Simulation summary

Q: What does rev-vdW-DF2 give for a parallel bilayer of WSi2N4 sliding from AbBcBbA BcCaCcB to AbBcBbA CaAbAaC stacking (at +2% biaxial strain, sites lettered from the bottom, anions in capitals) (remark: not checked against measurements; this method probably binds layers somewhat too strongly)?
A: The energy per unit area required to separate the layers is 23.42 meV/Å^2, the barrier height along the sliding path is 13.69 meV per unit cell and the lateral sliding barrier divided by the in-plane cell area is 1.796 meV/Å^2.

Q: What does HSE06 (relaxed in HSE06) + transition-state theory with r2SCAN prefactors give for amorphous indium magnesium oxide (In:Mg = 5:1 in atomic ratio) with interstitial hydrogen (remark: a learned potential made the glass; the activation energy is too high, to judge by measurements on In-Ga-Zn oxides)?
A: The sample-to-sample spread (σ) of the diffusion activation energy Ea, q = +1, over 100–400 °C is 0.28 eV.